Simulation summary

Crystal & Space group & Case & Method & Remark & Result & experimental value \\
\hline
ZnCdTe2 & P-4m2 & - & PET-OMat-S (machine-learned potential) & - & bulk modulus B 38 GPa & - \\
NaCl-type ZnS & - & - & PET-OMAD-S (machine-learned potential) & - & bulk modulus B 88 GPa & bulk modulus 85 GPa (high-pressure phase, extrapolated to zero pressure, diamond-anvil powder XRD) \\
tetragonal CaTiO3 & I4/mcm & - & DFT (r2SCAN) & - & calculated minimum direct band gap 2.654 eV & CaTiO3 (orthorhombic perovskite, Pnma): smallest direct gap 3.5 eV (Gamma-Gamma, approximate) \\
Ga2CO & P-6m2 & - & SevenNet-l3i5 (machine-learned potential) & - & volume 11.9 A^3/atom & - \\
TiSe2 & - & two-dimensional crystal, biaxial in-plane strain ε = -3% & DFT-PBEsol & - & wavenumber of the lowest-lying optical phonon at the Brillouin zone centre (negative if imaginary) 136.3 cm⁻¹ & - \\
L12 PtFe3 & - & - & SevenNet-l3i5 (machine-learned potential) & - & bulk modulus B 161 GPa & - \\
LiSbS2 & R-3m & - & r2SCAN+D3(BJ) & doubtful & electron effective mass 0.30 m0 & - \\
LiBiSe3 & R-3c & - & DFT (r2SCAN) & - & volume 25.5 A^3/atom & - \\
ZrCl4 & P2/c & at 8 GPa & DFT (LDA) & - & calculated band-gap energy 2.52 eV & - \\
ZrHfO4 & Cmmm & - & DFT-PBE & - & calculated minimum direct band gap 3.716 eV & - \\
WTaS2Se2 & P3m1 & (0001)-plane biaxial strain: +1.5% & DFT (LDA) & doubtful: the average over energy may be far from the value at the Fermi level itself, and can even change the other way & density of electronic states g(E) within roughly 0.2 eV on either side of the Fermi level 0.445 states/eV per atom & - \\
Zn2AuHf3 & P-3m1 & - & SevenNet-l3i5 (machine-learned potential) & - & volume 18.9 A^3/atom & - \\